Simulation summary

compound; symmetry; method; lowest q = 0 optical phonon frequency ν_opt (minus sign if imaginary) [cm-1]
monoclinic C34H28N4; No. 12; r2SCAN+D3(BJ); 30.39